Calculated properties

WMo2Si6 (space group C222), uniaxial strain ∥ [001]: -1.6%; PBEsol; atomic volume: 13.1 A^3/atom
PbGe15 (space group P3m1); PET-OMat-S (machine-learned potential); Hill shear modulus: 33.21 GPa; modulus of elasticity (Hill average): 81.79 GPa; elastic stiffness c11: 96.62 GPa; elastic stiffness c12: 27.21 GPa; elastic stiffness c13: 25.72 GPa; elastic stiffness c33: 106.4 GPa
ordered TiSi0.5Ge0.5 (space group Pmmm), at a pressure of 5 GPa; PBE; lattice parameter along the a axis: 3.631 Å; unit cell dimension b: 3.771 Å; c lattice constant: 4.337 Å; density: 5.492 g/cm³; average distance from each atom to its closest neighbor: 2.618 Å; d_min(Si–first shell): 2.618 Å
HfSTe (space group R3m); PBE+D3(BJ); atomic volume: 25.3 A^3/atom
Al2InN3 (space group P-3m1), +1% equibiaxial strain in (0001); PBE; strain perpendicular to the (0001) plane: -0.298 %
Cs2LiInCl6 (space group R-3m); LDA; calculated minimum direct band gap: 3.364 eV
InGaAs2 (space group Cm), +1.6% uniaxial strain along [010]; PBEsol; atomic volume: 25.5 A^3/atom
CuTlF4 (space group Cmmm), at a pressure of 1 GPa; PBEsol; density of states N(E) averaged over approximately E_F ± 0.2 eV: 0.477 states/eV per atom; spin polarization near E_F: -72.61 %; maximum local spin moment: 0.368 Bohr magnetons
YAl2N3 (space group C2/c); HSEsol; calculated minimum direct band gap: 3.163 eV
SiAl2 (space group P-3m1); SCAN; atomic volume: 15.3 A^3/atom
tetragonal PbTiO3, uniaxial strain ∥ [110]: -1.6%; optB88-vdW; m_h* (harmonic average over directions): 0.481 m₀
Ga2InN3 (space group R3), -0.8% uniaxial strain along [0001]; GFN1-xTB (tight binding); E(ε) − E(0): 0.416 meV atom⁻¹; uniaxial normal stress (compression negative): -1.175 GPa